First-principles data

| crystal | symmetry | system | functional | energy relative to the P3 ordering with 25% unlike pairs [meV per atom] |
|---|---|---|---|---|
| trigonal TiSnSi2O8 | P3 | P3 ordering, 88% unlike pairs | MACE-MPA-0 (machine-learned potential) | -18.05 |